Relaxed structures from a DFT study of Ga on As's site near the interface of Al2O3 on cation-terminated In0.5Ga0.5As(001)

They can include metastable forms and reference structures, such as a clean host or a free molecule. Learned potentials proposed many of the starting structures, and made any amorphous part.

A periodic cell (Al58As47Ga29H2In28O98, charge -1, net moment 1 μB), relaxed in HSE06:
262
Lattice="11.849 0 0 0 11.7451 0 0.4268 0.5867 31.418" pbc="T T T"
In 6.502 5.648 0.034
In 0.49 0.11 0.089
Ga 9.074 3.141 0.079
O 7.856 10.592 0.14
Ga 2.668 3.311 0.244
In 11.412 6.611 0.281
In 6.129 0.061 0.475
Ga 2.91 9.168 0.848
Ga 8.956 9.273 0.849
As 4.395 4.732 1.515
As 7.646 1.814 1.653
As 10.253 4.704 1.65
As 1.688 1.673 1.832
As 1.542 7.469 1.819
As 7.523 7.463 1.754
As 10.551 10.771 1.874
As 4.426 10.619 2.012
In 0.041 3.213 3.118
In 5.931 3.265 3.082
Ga 9.026 0.365 3.214
Ga 3.107 6.08 3.176
Ga 8.887 6.067 3.242
In 5.997 8.956 3.294
In 0.083 9.112 3.314
Ga 3.01 0.34 3.399
As 1.693 4.627 4.604
As 7.641 10.535 4.603
As 4.473 1.792 4.706
As 10.317 1.827 4.704
As 7.522 4.625 4.687
As 4.339 7.576 4.724
As 10.307 7.563 4.66
As 1.682 10.539 4.787
In 6.045 0.233 6.116
Ga 3.039 3.211 6.141
In 0.107 6.11 6.092
Ga 8.961 9.067 6.117
In 11.889 0.298 6.165
Ga 8.927 3.216 6.177
In 5.977 6.123 6.173
Ga 3.027 9.063 6.221
As 7.589 1.714 7.619
As 1.669 1.754 7.603
As 4.383 4.656 7.626
As 10.349 4.671 7.583
As 1.646 7.573 7.621
As 7.586 7.622 7.593
As 4.432 10.543 7.604
As 10.307 10.528 7.596
Ga 3.039 0.266 9.048
Ga 8.988 6.149 9.033
Ga 8.955 0.246 9.085
In 5.981 3.18 9.087
In 11.912 3.199 9.097
Ga 3.018 6.113 9.089
In 11.879 9.039 9.073
In 5.989 9.067 9.098
As 4.396 1.704 10.541
As 10.33 1.704 10.545
As 7.625 4.675 10.468
As 4.399 7.565 10.53
As 1.642 10.538 10.464
As 1.647 4.675 10.562
As 10.324 7.559 10.566
As 7.586 10.532 10.551
Ga 2.972 9.048 11.916
In 6.022 0.281 12.035
Ga 3.017 3.177 11.995
Ga 8.965 3.225 11.975
In 6.066 6.127 11.977
Ga 8.93 9.029 12.008
In 11.925 11.958 12.012
In 11.925 6.115 12.1
As 4.358 10.485 13.342
As 1.606 1.746 13.449
As 4.471 4.639 13.374
As 10.297 10.479 13.448
As 7.611 1.802 13.468
As 10.306 4.617 13.52
As 7.588 7.586 13.523
As 1.646 7.685 13.489
Ga 3.062 6.115 14.794
Ga 3.01 11.957 14.768
In 5.925 9.108 14.892
Ga 8.948 11.991 14.867
In 5.957 3.204 14.983
Ga 9.017 6.136 15.027
In 11.732 8.964 15.045
In 11.797 3.1 15.089
Ga 1.907 4.413 16.029
As 1.576 10.602 16.246
As 4.543 1.407 16.303
As 7.407 10.734 16.283
As 4.439 7.529 16.353
As 10.324 1.466 16.515
As 7.651 4.541 16.49
As 10.388 7.402 16.666
Ga 8.761 9.073 17.434
Ga 2.884 9.012 17.549
Ga 3.103 2.81 17.662
In 6.415 6.455 17.731
In 0.467 0.432 18.036
Ga 8.871 2.799 17.975
In 1.741 5.709 18.197
O 1.544 7.812 18.24
In 6.129 0.355 18.297
O 7.379 8.15 18.384
O 1.653 2.066 18.671
O 7.845 1.496 18.947
O 4.354 3.336 18.989
H 9.639 3.673 19.007
O 3.153 9.992 19.018
O 8.777 10.138 19.093
O 4.425 0.733 19.635
O 3.409 6.015 19.581
Al 7.285 9.293 19.74
O 5.884 10.343 19.742
Al 4.663 4.823 19.824
O 6.089 5.867 19.776
Al 0.936 8.348 19.755
O 0.86 4.642 19.857
O 11.317 9.25 19.873
O 11.671 11.7 19.958
Al 1.218 2.942 20.135
Al 10.16 10.653 20.116
Al 4.151 10.8 20.144
Al 4.441 2.256 20.609
O 11.914 7.094 20.736
Al 8.054 1.5 20.756
O 6.332 2.247 20.938
O 11.517 2.502 20.852
O 2.304 8.351 20.914
O 9.615 0.53 21.103
O 2.67 2.932 21.148
Al 3.174 6.874 21.073
O 7.241 8.222 21.202
Al 0.53 5.545 21.3
Al 6.264 6.723 21.346
O 4.812 4.059 21.415
O 8.621 3.125 21.519
Al 10.924 8.443 21.492
O 9.532 9.681 21.521
Al 11.469 0.815 21.586
O 3.258 10.66 21.807
Al 6.796 3.707 21.941
Al 10.347 3.3 21.958
O 2.212 5.7 22.042
O 4.636 6.966 22.001
O 7.403 11.969 21.95
O 4.369 1.231 22.209
O 10.979 4.954 22.218
O 1.278 0.942 22.392
O 6.997 5.466 22.364
Al 2.186 9.313 22.419
Al 3.131 4.098 22.467
O 9.847 7.453 22.529
O 0.359 9.149 22.538
Al 6.046 1.123 22.632
Al 8.436 8.618 22.554
Al 9.03 11.485 22.793
Al 2.92 12.146 22.815
O 10.906 11.494 23.038
O 11.051 2.41 23.31
O 6.59 2.725 23.389
Al 10.3 6.057 23.486
O 1.635 3.781 23.614
O 2.896 8.128 23.592
O 4.196 4.783 23.727
O 8.538 10.005 23.736
Al 1.054 2.092 23.786
Al 3.812 6.581 23.828
O 7.581 7.725 23.883
Al 11.867 10.308 23.851
O 8.901 1.169 23.96
Al 7.319 6.011 24.055
O 1.842 10.374 24.072
O 8.986 5.212 24.263
O 6.223 0.488 24.399
O 2.826 1.327 24.359
O 11.769 6.392 24.435
Al 7.405 1.781 24.605
Al 1.199 5.135 24.732
O 5.27 6.834 24.773
Al 10.345 1.715 24.919
Al 2.426 8.996 25.064
Al 8.18 8.973 25.143
O 12.122 1.463 25.24
O 11.052 9.603 25.243
Al 5.072 4.705 25.265
O 6.831 4.83 25.266
O 2.638 5.977 25.254
O 6.366 9.582 25.44
O 9.492 7.61 25.573
Al 8.564 4.17 25.736
Al 11.418 7.809 25.704
O 10.263 3.39 25.82
Al 3.719 1.507 25.885
Al 5.41 8.189 25.915
Al 6.11 11.27 25.88
O 4.643 3.075 25.982
O 7.869 2.546 26.062
O 1.267 8.342 26.191
O 3.738 8.791 26.199
O 9.776 0.537 26.31
O 1.052 4.339 26.316
O 4.609 11.863 26.556
O 8.617 9.736 26.721
Al 10.308 10.542 26.707
Al 0.769 1.076 26.846
O 4.537 5.396 26.92
Al 2.634 5.138 27.022
O 2.42 1.52 27.128
Al 11.448 3.691 27.11
O 11.159 6.604 27.055
Al 9.395 6.689 27.068
O 6.593 7.503 27.097
O 12.121 11.207 27.072
O 6.976 12.089 27.237
O 8.731 5.087 27.27
Al 8.484 1.328 27.396
Al 2.619 8.131 27.575
Al 4.859 3.702 27.746
O 11.581 2.092 27.885
O 1.938 6.492 27.978
Al 5.609 6.367 28.133
Al 7.653 8.87 28.052
O 3.108 3.844 28.214
O 10.849 9.479 28.215
Al 12.131 6.237 28.448
O 4.186 7.604 28.386
Al 5.437 12.165 28.368
O 4.923 2.139 28.489
O 8.744 2.717 28.539
O 6.261 4.657 28.482
O 8.881 7.496 28.482
O 6.089 9.73 28.468
Al 0.396 10.43 28.614
Al 7.998 4.266 28.73
O 11.774 4.526 28.696
O 1.99 9.555 28.673
Al 3.094 1.986 28.765
O 9.259 12.111 28.865
O 3.734 11.933 29.148
Al 10.637 1.39 29.252
Al 5.207 8.587 29.429
Al 10.013 8.505 29.464
O 8.473 9.547 29.517
O 11.466 7.217 29.682
O 11.796 11.77 29.732
O 6.174 7.13 29.761
Al 3.049 10.5 29.754
Al 8.08 11.197 29.795
O 6.526 12.064 29.848
O 1.724 2.143 29.916
Al 0.648 3.55 30.027
O 8.305 4.781 30.447
O 10.895 2.692 30.558
O 4.186 9.395 30.577
H 4.126 3.241 30.683
O 1.5 4.652 31.077
O 10.442 8.8 31.192
O 2.155 10.79 31.236

A periodic cell (Al58As47Ga29H2In28O98, charge -2), relaxed in HSE06:
262
Lattice="11.849 0 0 0 11.7451 0 0.4268 0.5867 31.418" pbc="T T T"
In 6.502 5.646 0.034
In 0.492 0.111 0.092
Ga 9.073 3.138 0.071
O 7.852 10.591 0.133
Ga 2.666 3.308 0.243
In 11.41 6.612 0.277
In 6.128 0.062 0.471
Ga 8.953 9.273 0.842
Ga 2.912 9.171 0.851
As 4.396 4.728 1.513
As 7.648 1.813 1.649
As 10.254 4.701 1.644
As 1.69 1.673 1.834
As 1.542 7.469 1.814
As 7.526 7.461 1.751
As 10.551 10.767 1.869
As 4.431 10.618 2.014
In 0.042 3.215 3.12
In 5.934 3.262 3.085
Ga 9.029 0.361 3.213
Ga 3.107 6.076 3.175
Ga 8.89 6.066 3.241
In 6.003 8.953 3.296
In 0.083 9.109 3.315
Ga 3.013 0.337 3.403
As 1.697 4.624 4.604
As 7.647 10.531 4.602
As 4.479 1.786 4.708
As 10.322 1.821 4.702
As 7.528 4.622 4.685
As 4.344 7.569 4.719
As 10.311 7.557 4.66
As 1.686 10.534 4.785
In 6.053 0.227 6.125
Ga 3.043 3.205 6.145
In 0.113 6.108 6.101
Ga 8.966 9.061 6.121
In 11.895 0.295 6.171
Ga 8.933 3.211 6.18
In 5.982 6.118 6.178
Ga 3.031 9.056 6.224
As 1.677 1.748 7.606
As 7.599 1.709 7.621
As 4.387 4.649 7.624
As 10.359 4.66 7.582
As 1.652 7.57 7.625
As 7.593 7.616 7.593
As 4.441 10.53 7.603
As 10.315 10.521 7.595
Ga 8.999 6.14 9.036
Ga 8.968 0.24 9.095
Ga 3.051 0.255 9.056
In 5.986 3.173 9.094
In 11.92 3.19 9.112
Ga 3.023 6.103 9.098
In 11.888 9.04 9.087
In 5.996 9.055 9.112
As 4.405 1.695 10.54
As 7.639 4.663 10.461
As 4.412 7.543 10.535
As 1.657 10.531 10.472
As 7.598 10.524 10.55
As 10.347 1.686 10.556
As 1.656 4.666 10.569
As 10.333 7.551 10.563
Ga 2.982 9.024 11.926
In 6.034 0.273 12.044
Ga 3.028 3.164 12.013
Ga 8.969 3.209 11.982
In 6.082 6.1 11.991
Ga 8.941 9.022 12.016
In 11.965 11.965 12.045
In 11.93 6.108 12.114
As 4.366 10.474 13.331
As 4.492 4.614 13.381
As 10.326 10.463 13.442
As 1.616 1.771 13.488
As 7.621 1.787 13.477
As 10.297 4.613 13.511
As 7.586 7.588 13.52
As 1.664 7.659 13.5
Ga 3.066 6.068 14.82
Ga 3.033 11.949 14.772
In 5.939 9.123 14.906
Ga 8.986 11.98 14.864
In 5.924 3.132 15.019
Ga 9.005 6.124 15.023
In 11.836 3.219 15.15
In 11.746 8.937 15.059
Ga 2.014 4.378 16.122
As 1.576 10.606 16.233
As 4.569 1.302 16.348
As 4.434 7.546 16.342
As 7.476 10.706 16.282
As 10.346 1.498 16.486
As 7.631 4.525 16.477
As 10.395 7.362 16.667
Ga 8.786 9.033 17.42
Ga 3.15 2.824 17.585
Ga 2.881 9.029 17.552
In 6.393 6.449 17.707
In 0.48 0.465 18.011
Ga 8.872 2.791 17.957
In 1.496 5.775 18.117
O 1.511 7.895 18.246
In 6.159 12.059 18.274
O 7.396 8.12 18.374
O 1.677 2.063 18.659
O 7.856 1.485 18.94
O 4.377 3.317 18.975
H 9.634 3.664 18.996
O 3.154 10.001 19.029
O 8.786 10.112 19.089
O 3.353 6.007 19.553
O 4.464 0.717 19.653
Al 7.294 9.267 19.721
O 5.893 10.312 19.734
Al 4.615 4.83 19.782
O 6.053 5.875 19.755
Al 0.95 8.39 19.78
O 0.828 4.646 19.872
O 11.31 9.257 19.899
O 11.67 11.698 19.934
Al 1.226 2.955 20.102
Al 10.157 10.654 20.106
Al 4.17 10.794 20.144
Al 4.45 2.265 20.572
Al 8.062 1.507 20.743
O 11.93 7.112 20.754
O 6.342 2.254 20.934
O 11.532 2.494 20.851
O 2.318 8.366 20.931
Al 3.168 6.869 21.036
O 9.621 0.531 21.094
O 2.67 2.939 21.133
O 7.244 8.209 21.197
Al 0.538 5.554 21.305
Al 6.247 6.718 21.322
O 4.812 4.076 21.39
O 8.632 3.131 21.509
Al 10.926 8.453 21.505
O 9.526 9.698 21.535
Al 11.482 0.805 21.556
O 3.275 10.67 21.823
Al 10.36 3.302 21.943
Al 6.79 3.719 21.919
O 7.408 11.977 21.944
O 4.624 6.972 21.99
O 2.22 5.713 22.056
O 4.373 1.268 22.206
O 10.982 4.96 22.219
O 6.997 5.474 22.35
O 1.28 0.94 22.388
Al 3.143 4.099 22.444
Al 2.201 9.323 22.433
O 9.846 7.462 22.536
O 0.367 9.157 22.548
Al 6.052 1.144 22.606
Al 8.428 8.622 22.551
Al 2.933 0.429 22.797
Al 9.037 11.478 22.776
O 10.914 11.503 23.034
O 11.052 2.433 23.318
O 6.602 2.741 23.377
Al 10.303 6.058 23.48
O 1.641 3.782 23.606
O 2.904 8.137 23.608
O 4.2 4.784 23.713
O 8.532 10.009 23.738
Al 1.046 2.098 23.771
Al 3.809 6.582 23.789
O 7.575 7.728 23.888
Al 11.873 10.319 23.853
O 8.907 1.164 23.954
Al 7.323 6.011 24.039
O 1.84 10.373 24.094
O 8.987 5.218 24.263
O 6.221 0.501 24.388
O 2.827 1.331 24.354
O 11.769 6.395 24.436
Al 7.411 1.786 24.583
Al 1.203 5.133 24.718
O 5.254 6.831 24.767
Al 10.347 1.719 24.907
Al 2.424 8.997 25.075
Al 8.177 8.976 25.14
O 12.123 1.466 25.233
O 11.052 9.608 25.244
Al 5.065 4.733 25.257
O 6.827 4.841 25.262
O 2.64 5.969 25.25
O 6.36 9.589 25.44
O 9.491 7.618 25.574
Al 8.557 4.174 25.73
Al 11.417 7.811 25.701
O 10.256 3.391 25.825
Al 3.721 1.52 25.872
Al 5.406 8.19 25.901
Al 6.111 11.282 25.866
O 7.865 2.547 26.048
O 4.636 3.094 25.978
O 1.265 8.341 26.202
O 3.738 8.79 26.213
O 9.779 0.54 26.309
O 1.048 4.341 26.309
O 4.614 11.878 26.551
O 8.613 9.741 26.72
Al 10.306 10.545 26.7
Al 0.774 1.078 26.835
O 4.533 5.41 26.923
Al 2.63 5.141 27.01
O 2.423 1.525 27.121
Al 11.448 3.689 27.104
O 11.155 6.603 27.053
Al 9.392 6.691 27.063
O 6.582 7.511 27.096
O 12.125 11.21 27.071
O 6.978 12.09 27.234
O 8.721 5.093 27.265
Al 8.483 1.336 27.386
Al 2.62 8.129 27.582
Al 4.854 3.713 27.738
O 11.586 2.091 27.883
O 1.937 6.489 27.978
Al 7.649 8.875 28.048
Al 5.601 6.376 28.135
O 3.103 3.849 28.209
O 10.85 9.481 28.21
Al 12.128 6.236 28.443
O 4.179 7.605 28.406
Al 5.438 12.175 28.358
O 4.922 2.149 28.485
O 8.721 2.722 28.53
O 6.253 4.666 28.485
O 8.878 7.5 28.478
O 6.092 9.734 28.477
Al 0.4 10.428 28.609
Al 7.989 4.273 28.724
O 11.771 4.524 28.692
O 1.992 9.557 28.678
Al 3.094 1.992 28.756
O 9.261 12.119 28.864
O 3.737 11.938 29.142
Al 10.651 1.379 29.249
Al 5.209 8.592 29.435
Al 10.013 8.507 29.457
O 8.478 9.554 29.51
O 11.465 7.217 29.677
O 11.802 11.764 29.733
O 6.178 7.135 29.764
Al 3.054 10.507 29.755
Al 8.079 11.202 29.786
O 6.525 12.073 29.843
O 1.726 2.143 29.911
Al 0.649 3.549 30.021
O 8.305 4.782 30.443
O 10.896 2.688 30.55
O 4.191 9.404 30.582
H 4.124 3.237 30.682
O 1.499 4.649 31.073
O 10.443 8.801 31.186
O 2.162 10.797 31.238

A periodic cell (Al58As47Ga29H2In28O98, charge +1, net moment 1 μB), relaxed in HSE06:
262
Lattice="11.849 0 0 0 11.7451 0 0.4268 0.5867 31.418" pbc="T T T"
In 6.498 5.657 0.012
In 0.513 0.108 0.074
Ga 9.076 3.145 0.069
O 7.874 10.59 0.139
Ga 2.674 3.321 0.245
In 11.418 6.606 0.269
In 6.141 0.048 0.479
Ga 2.919 9.151 0.819
Ga 8.969 9.268 0.85
As 4.402 4.733 1.524
As 10.258 4.702 1.648
As 7.655 1.808 1.653
As 1.697 1.671 1.832
As 1.547 7.464 1.814
As 7.529 7.458 1.752
As 10.567 10.767 1.872
As 4.428 10.601 2.002
In 0.044 3.209 3.114
In 5.938 3.255 3.078
Ga 9.035 0.356 3.211
Ga 3.103 6.075 3.18
Ga 8.89 6.059 3.239
In 6 8.946 3.29
In 0.091 9.104 3.312
Ga 3.018 0.327 3.393
As 1.686 4.623 4.625
As 7.646 10.523 4.614
As 4.479 1.778 4.714
As 10.323 1.819 4.712
As 7.529 4.612 4.695
As 4.343 7.569 4.734
As 10.311 7.555 4.669
As 1.691 10.528 4.794
In 6.049 0.219 6.125
Ga 3.039 3.195 6.14
In 0.099 6.107 6.115
Ga 8.964 9.052 6.122
In 11.894 0.288 6.159
Ga 8.928 3.202 6.182
In 5.98 6.11 6.167
Ga 3.033 9.055 6.228
As 1.673 1.734 7.622
As 7.594 1.697 7.646
As 4.386 4.642 7.632
As 10.338 4.655 7.615
As 7.586 7.601 7.612
As 4.437 10.53 7.635
As 10.316 10.519 7.609
As 1.65 7.575 7.65
Ga 8.97 0.226 9.094
Ga 3.042 0.253 9.068
In 5.973 3.163 9.089
In 11.915 3.178 9.102
Ga 3.022 6.095 9.087
Ga 8.963 6.121 9.056
In 5.992 9.038 9.111
In 11.894 9.058 9.093
As 7.582 4.652 10.526
As 1.649 10.549 10.538
As 4.383 1.707 10.582
As 10.346 1.682 10.583
As 1.656 4.655 10.58
As 4.399 7.527 10.565
As 10.339 7.539 10.559
As 7.593 10.51 10.567
Ga 2.975 9.001 11.935
In 6.026 0.268 12.023
Ga 3.017 3.19 12.03
Ga 8.952 3.187 11.973
Ga 8.954 8.999 11.976
In 11.974 0.271 12.093
In 5.995 6.068 12.057
In 11.928 6.099 12.081
As 4.357 10.464 13.342
As 10.359 10.422 13.425
As 7.602 1.774 13.496
As 10.319 4.589 13.504
As 7.624 7.529 13.502
As 1.649 7.612 13.548
As 1.661 1.829 13.609
As 4.393 4.589 13.554
In 5.97 9.065 14.8
Ga 3.041 11.913 14.8
Ga 9.014 11.947 14.771
Ga 2.961 6.04 14.97
Ga 9.015 6.069 14.995
In 11.768 8.919 15.046
In 5.986 3.174 15.064
In 11.786 3.17 15.158
As 7.618 10.532 16.155
As 1.555 10.618 16.243
As 4.683 1.241 16.326
As 4.509 7.54 16.379
As 10.314 1.415 16.473
As 7.68 4.538 16.528
As 10.431 7.29 16.654
In 11.991 4.846 17.49
Ga 8.861 8.983 17.524
Ga 2.987 9.144 17.485
Ga 2.453 6.149 17.757
In 6.483 6.47 17.779
Ga 8.923 2.791 17.943
In 0.381 0.391 18.036
O 1.685 7.859 18.125
In 6.51 11.913 18.073
Ga 3.468 1.91 18.213
O 7.413 8.177 18.451
O 1.645 2.018 18.614
O 7.913 1.516 18.938
H 9.839 3.69 18.86
O 4.399 3.301 19.003
O 3.358 10.035 18.952
O 8.787 10.203 19.05
O 3.449 6.017 19.426
Al 0.906 8.266 19.62
O 4.13 0.861 19.657
O 0.731 4.542 19.666
O 5.983 10.551 19.722
Al 4.677 4.793 19.799
O 6.104 5.841 19.771
O 11.321 9.228 19.753
Al 7.317 9.36 19.791
O 11.691 11.676 19.977
Al 1.215 2.901 20.098
Al 10.181 10.651 20.113
Al 4.192 10.892 20.144
O 11.857 7.04 20.576
Al 4.456 2.302 20.739
Al 8.048 1.483 20.764
O 11.514 2.463 20.814
O 2.267 8.323 20.789
O 6.329 2.242 20.941
Al 3.14 6.844 20.964
O 9.609 0.506 21.095
O 2.648 2.939 21.129
Al 0.478 5.484 21.117
O 7.188 8.256 21.208
Al 6.246 6.724 21.339
O 4.78 4.066 21.414
Al 10.923 8.392 21.401
O 9.525 9.596 21.417
O 8.63 3.115 21.487
Al 11.478 0.811 21.613
O 2.152 5.641 21.844
O 3.279 10.627 21.752
Al 10.36 3.276 21.934
O 4.589 6.933 21.912
Al 6.842 3.699 21.95
O 7.406 11.965 21.962
O 10.981 4.933 22.143
O 4.387 1.161 22.224
O 6.986 5.466 22.349
Al 2.179 9.276 22.315
O 1.298 0.93 22.383
Al 3.079 4.13 22.446
O 9.861 7.417 22.467
Al 8.461 8.599 22.531
O 0.353 9.117 22.451
Al 6.059 1.094 22.686
Al 9.03 11.517 22.817
Al 2.907 12.066 22.846
O 10.904 11.459 23.002
O 11.07 2.368 23.266
O 6.599 2.716 23.39
Al 10.312 6.032 23.44
O 2.876 8.102 23.506
O 1.634 3.792 23.599
O 4.172 4.799 23.699
O 8.581 9.998 23.689
Al 1.09 2.085 23.781
Al 3.826 6.597 23.825
Al 11.869 10.264 23.789
O 7.616 7.728 23.856
O 8.914 1.196 23.956
Al 7.305 6.028 24.049
O 1.861 10.369 23.969
O 8.985 5.209 24.224
O 6.254 0.485 24.421
O 2.838 1.304 24.358
O 11.766 6.381 24.4
Al 7.418 1.793 24.631
Al 1.2 5.146 24.726
O 5.315 6.869 24.7
Al 10.364 1.734 24.926
Al 2.436 8.986 24.988
Al 8.21 8.978 25.12
O 12.14 1.486 25.231
Al 5.077 4.653 25.228
O 6.831 4.819 25.235
O 2.639 6.009 25.217
O 11.071 9.6 25.203
O 6.401 9.589 25.409
O 9.508 7.615 25.554
Al 8.583 4.187 25.718
Al 11.426 7.806 25.676
O 10.291 3.415 25.79
Al 3.73 1.485 25.891
Al 5.438 8.2 25.883
Al 6.137 11.259 25.905
O 4.661 3.047 25.957
O 7.896 2.567 26.069
O 1.282 8.352 26.129
O 3.754 8.795 26.113
O 9.792 0.551 26.296
O 1.077 4.349 26.304
O 4.626 11.848 26.559
O 8.641 9.754 26.691
Al 10.333 10.551 26.685
Al 0.78 1.088 26.841
O 4.553 5.39 26.86
Al 2.653 5.151 27.009
O 11.18 6.609 27.033
O 12.133 11.214 27.043
O 2.433 1.522 27.128
Al 11.467 3.709 27.102
Al 9.414 6.7 27.055
O 6.627 7.502 27.051
O 8.747 5.1 27.249
O 6.996 12.108 27.238
Al 8.508 1.339 27.404
Al 2.637 8.151 27.518
Al 4.877 3.704 27.725
O 11.591 2.107 27.87
O 1.957 6.516 27.943
Al 7.679 8.884 28.028
Al 5.634 6.371 28.084
O 3.133 3.859 28.196
O 10.868 9.488 28.193
O 4.216 7.621 28.304
O 6.279 4.664 28.441
Al 12.153 6.256 28.433
O 6.105 9.732 28.423
Al 5.454 12.174 28.376
O 4.939 2.147 28.477
O 8.775 2.733 28.533
O 8.9 7.51 28.464
O 2.015 9.57 28.624
Al 0.416 10.44 28.589
Al 8.015 4.277 28.715
O 11.8 4.542 28.684
Al 3.111 1.999 28.765
O 9.279 12.125 28.862
Al 10.657 1.407 29.247
O 3.752 11.947 29.151
Al 5.218 8.589 29.385
Al 10.031 8.518 29.45
O 8.49 9.562 29.493
O 6.173 7.126 29.726
O 11.488 7.234 29.667
Al 3.063 10.503 29.73
O 11.821 11.783 29.709
Al 8.106 11.207 29.795
O 6.543 12.061 29.849
O 1.738 2.162 29.91
Al 0.659 3.568 30.028
O 8.307 4.787 30.437
O 4.194 9.384 30.542
O 10.908 2.707 30.552
H 4.132 3.253 30.681
O 1.508 4.667 31.081
O 10.447 8.797 31.185
O 2.163 10.775 31.212
